Calculated properties

According to hybrid DFT (HSE06), In4Al2AsSb5 (space group P3m1) (-1% biaxial strain in the (0001) plane) has a theoretical energy gap of 0.31 eV.
According to DFT (r2SCAN), CuPdSn8 (space group C222) has an E_f of -0.01 eV per atom.